Calculations on HfTa4W2C7 (space group R3m) (+1.5% biaxial strain in the (0001) plane) with DFT-r2SCAN yield a cell volume per atom of 11 A^3/atom.
With PET-OMAD-S (machine-learned potential), we obtain for Ge₃Si₃Sn₄ (space group Imm2) (uniaxial strain ∥ [001]: -0.75%) a cell volume per atom of 26 A^3/atom.